Simulation summary

compound & space group & case & functional & remark & result \\
\hline
GeBr4 & P21/c & +1.5% biaxial strain in the (001) plane & CHGNet 0.3.0+D3(BJ) (machine-learned potential) & - & E_strained − E_unstrained 0.472 meV atom⁻¹; direction-averaged in-plane stress σip (positive for tension) 0.157 GPa \\
L12 FeNi3 & Pm-3m & -1% biaxial strain in the (001) plane & CHGNet 0.3.0 (machine-learned potential) & - & E_strained − E_unstrained 0.800 meV atom⁻¹; direction-averaged in-plane stress σip (positive for tension) -1.152 GPa \\
ZrSe2 & - & sheet, +2.4% uniaxial strain along a shortest lattice vector & MACE-MPA-0 (machine-learned potential) & - & E_strained − E_unstrained 4.336 meV atom⁻¹; uniaxial stress (tension positive) 1.336 N/m \\
trigonal ZnCdS2 & P3m1, no. 156 & +4.5% equibiaxial strain in (0001) & PET-MAD-S 1.6 (machine-learned potential) & - & E_strained − E_unstrained 29.47 meV atom⁻¹; direction-averaged in-plane stress σip (positive for tension) 4.502 GPa \\
rhombohedral SnZn2GeO6 & R3, no. 146 & -1.5% equibiaxial strain in (10-10) & PBE & - & E_strained − E_unstrained 4.970 meV atom⁻¹; direction-averaged in-plane stress σip (positive for tension) -4.806 GPa \\
PtSn2S4Se2 & - & freestanding sheet, biaxial in-plane strain ε = -1.6% & r2SCAN & - & E_strained − E_unstrained 6.393 meV atom⁻¹; average in-plane stress (tensile positive) -1.698 N/m \\
chalcopyrite TlCuSe2 & - & +0.75% equibiaxial strain in (001) & PBEsol & - & E_strained − E_unstrained 0.442 meV atom⁻¹; direction-averaged in-plane stress σip (positive for tension) 0.398 GPa \\
tetragonal InS & I4/mcm, no. 140 & under uniaxial strain of +2.25% in the [110] direction & r2SCAN & - & E_strained − E_unstrained 1.134 meV atom⁻¹; uniaxial tensile stress (negative in compression) 0.662 GPa \\
PtPdTe4 & P21/c & -2.4% uniaxial strain along [001] & r2SCAN & - & E_strained − E_unstrained 3.659 meV atom⁻¹; uniaxial tensile stress (negative in compression) -2.131 GPa \\
orthorhombic Ru2LaKO6 & Amm2, no. 38 & +2.4% equibiaxial strain in (001) & MACE-MPA-0 (machine-learned potential) & - & E_strained − E_unstrained 11.50 meV atom⁻¹; direction-averaged in-plane stress σip (positive for tension) 6.063 GPa \\
PbFCl-type BaFBr & - & under uniaxial strain of +2.4% in the [110] direction & PBEsol & - & E_strained − E_unstrained 1.993 meV atom⁻¹; uniaxial tensile stress (negative in compression) 1.155 GPa \\
orthorhombic NiPt2Co & Cmmm, no. 65 & (100)-plane biaxial strain: +1.5%, cell clamped out of plane & PET-OMat-S (machine-learned potential) & not the ground state & E_strained − E_unstrained 8.179 meV atom⁻¹; direction-averaged in-plane stress σip (positive for tension) 6.363 GPa \\
Ge2STe & Cm & +1.2% uniaxial strain along [100] & SevenNet-0 (machine-learned potential) & doubtful: it relaxed to a cell whose proportions differ from the given one's by over 8% & E_strained − E_unstrained 0.352 meV atom⁻¹; uniaxial tensile stress (negative in compression) 0.327 GPa \\
SnTiS2Se2 & - & freestanding sheet, biaxial in-plane strain ε = +4.5% & revPBE & doubtful: it includes the strain energy of another functional's geometry & E_strained − E_unstrained 14.82 meV atom⁻¹ \\
24R-SiC & - & +1.2% equibiaxial strain in (0001) & Tersoff (force field) & - & E_strained − E_unstrained 5.110 meV atom⁻¹; direction-averaged in-plane stress σip (positive for tension) 6.826 GPa \\
rhombohedral ZnCd7S4Te4 & R3m, no. 160 & under uniaxial strain of +2% in the [0001] direction & PET-OMat-S (machine-learned potential) & - & E_strained − E_unstrained 2.168 meV atom⁻¹; uniaxial tensile stress (negative in compression) 1.187 GPa \\
tetragonal ScCsCl4 & P42/nmc, no. 137 & (001)-plane biaxial strain: +2%, cell clamped out of plane & PET-MAD-S 1.6 (machine-learned potential) & - & E_strained − E_unstrained 1.662 meV atom⁻¹; direction-averaged in-plane stress σip (positive for tension) 0.318 GPa \\
trigonal VNb3Ta2N6 & P3m1, no. 156 & under uniaxial strain of +3% in the [1-100] direction, other dimensions fixed & PBEsol & - & E_strained − E_unstrained 16.73 meV atom⁻¹; uniaxial tensile stress (negative in compression) 17.33 GPa \\
Ga4Se3S & P3m1 & +2.4% shear strain between [11-20] and [0001] & CHGNet 0.3.0+D3(BJ) (machine-learned potential) & - & E_strained − E_unstrained 0.143 meV atom⁻¹; tangential stress 0.088 GPa \\
V2Se8I & I422 & +1.5% uniaxial strain along [110], other dimensions held & PBE & - & E_strained − E_unstrained 0.273 meV atom⁻¹; uniaxial tensile stress (negative in compression) 0.300 GPa \\
Cd2HgS3 & Imm2 & -1.5% biaxial strain in the (001) plane & MACE-MPA-0+D3(BJ) (machine-learned potential) & - & E_strained − E_unstrained 1.071 meV atom⁻¹; direction-averaged in-plane stress σip (positive for tension) -0.461 GPa \\
monoclinic Au2Ni5 & C2/m, no. 12 & -1% equibiaxial strain in (001) & MACE-MPA-0 (machine-learned potential) & - & E_strained − E_unstrained 1.819 meV atom⁻¹; direction-averaged in-plane stress σip (positive for tension) -2.286 GPa \\
monoclinic W6Ta & C2/m, no. 12 & -2.4% equibiaxial strain in (001) & EAM (force field) & - & E_strained − E_unstrained 30.33 meV atom⁻¹; direction-averaged in-plane stress σip (positive for tension) -12.74 GPa \\
trigonal SnSi5Ge6 & P3m1, no. 156 & -3% equibiaxial strain in (0001) & GFN1-xTB (tight binding) & - & E_strained − E_unstrained 21.03 meV atom⁻¹; direction-averaged in-plane stress σip (positive for tension) -4.807 GPa \\